{"formula": "corundum (Al2O3)", "case": "Cu(Al) defect, charge 0, spin 1, about C3 symmetry, nucleus: Al with 6 O at 1.86 to 1.97 Å, 2.64 Å from the atom with the most spin", "xc": "DD-PBE0 on HSE06 geometries", "remark": "the isotropic part lacks core polarization", "isotropic component of the aluminum-27 hyperfine interaction [MHz]": -3.71, "²⁷Al anisotropic hyperfine constant b (A∥ = a + 2b) [MHz]": 0.71}